HSE06 hybrid DFT gives a Si dangling bond (backed by two O and one Ge) with added F near the interface of SiO2 on Ge(001) (d_int = 1.1 Å (in a-SiO2, from interface #2)) (remark: one site in one model; the site was built around H, so may be tight; a lower structure may be missing; not checked against measurements) an energy released on trapping interstitial fluorine from 7.1 Å inside the germanium (positive if bound, Fermi energy at the germanium valence band top) of 2.65 eV, a F binding energy referenced to an interstitial site 7.1 Å inside the Ge (Fermi level at the center of the Ge bandgap, positive if favorable) of 2.98 eV and a binding energy with respect to the fluorine interstitial 7.1 Å deep in the germanium (positive when bound) for a Fermi level at the germanium conduction band edge of 2.98 eV.